With mTASK, we obtain for Fe3Co5Pd2 (space group P3m1) a magnetic moment per atom of 1.93 μB per atom.
Calculations on Cs2UO2I4 (space group C2/m) with PBEsol yield a heat of formation of -1.93 eV/atom.